Simulation summary

Task: estimate the r²SCAN result for Tc₄Co₁₁Ge₅ (space group R-3m, rhombohedral).
Answer: bulk modulus K 219 GPa

Q: What does r²SCAN give for half-Heusler ZrRhBi?
A: The bulk modulus K is 134 GPa.

Task: estimate the r²SCAN result for AcNiZn₂ (space group Cmcm, orthorhombic).
Answer: bulk modulus K 72 GPa

Task: estimate the r²SCAN result for MgScO(BO₃) (space group Pmc2₁, orthorhombic).
Answer: bulk modulus K 148 GPa

Task: estimate the r²SCAN result for Cs2TcCl6 (space group Fm-3m).
Answer: bulk modulus K 12 GPa

Task: estimate the r²SCAN result for Cs₂Li₂GeO₄ (space group P-1, triclinic).
Answer: bulk modulus K 40 GPa

Q: What does r²SCAN give for AgGaGeS₄ (space group I-4, tetragonal) (spin-restricted)?
A: The bulk modulus K is 40 GPa.

Task: estimate the r²SCAN+rVV10 result for Zr₃Te₂S₄ (space group P3m1, trigonal).
Answer: bulk modulus K 33 GPa